Computed values

Ni/Si-terminated NiSi(111) surface dosed with Ni(acac)2 and then Si$_{2}$H$_{6}$ during thermal ALD of NiSi, doses: 10 Pa for 2 s then 100 Pa for 10 s, with 5 s purges, acac: acetylacetonate by a mean-field microkinetic model on optB88-vdW//rev-vdW-DF2 (worse than guessing on published processes) (remark: this model missed its lab check; growth from the precursor alone may be false; the model has no sink for the precursor's carbon, so any that stays limits growth; saturation is unsure, as dense layers rebuild the surface; no growth of NiSi, with solid C favoured; that may be false, as this functional puts deposition too far uphill) => net GPC (Ni, 200 °C) 0.00 atoms/nm², net GPC (Si, 200 °C) 0.00 atoms/nm²
thermal ALD of Ni2Si on Ni-terminated δ-Ni2Si(100) (axes b < a < c) from Ni(CH2CHCH2)Cp, then SiH4, doses: 10 Pa for 2 s then 100 Pa for 10 s, with 5 s purges by a mean-field microkinetic model on r2SCAN+rVV10//rev-vdW-DF2 (worse than guessing on published processes) (remark: this model missed its lab check; growth from the precursor alone may be false; the precursor already loosens a ligand as it lands; the model has no sink for the precursor's carbon, so any that stays limits growth; saturation is unsure, as dense layers rebuild the surface; no growth of Ni2Si, with solid SiC favoured; that may be false, as this functional puts deposition too far uphill; a gap in growth may be false, as a full layer can jam in the model) => net GPC (Ni, 100 °C) 0.0076 atoms/nm², net GPC (Si, 100 °C) 0.015 atoms/nm²
NiSi$_{2}$ thermal ALD (Ni(acac)2/purge/SiH$_{2}$Cl$_{2}$/purge) on the Si-terminated (111) surface of NiSi$_{2}$, doses: 10 Pa for 2 s then 100 Pa for 10 s, with 5 s purges, acac: acetylacetonate by a mean-field microkinetic model on rev-vdW-DF2 (worse than guessing on published processes) (remark: this model missed its lab check; the model has no sink for the precursor's carbon, so any that stays limits growth; saturation is unsure, as dense layers rebuild the surface; no growth of NiSi2, with solid SiO2 favoured; that may be false, as this functional puts deposition too far uphill; not yet steady) => net GPC (Ni, 100 °C) 0.0054 atoms/nm², net GPC (Si, 100 °C) 0.00 atoms/nm², net GPC (Ni, 300 °C) 0.00 atoms/nm², net GPC (Si, 300 °C) 0.00 atoms/nm²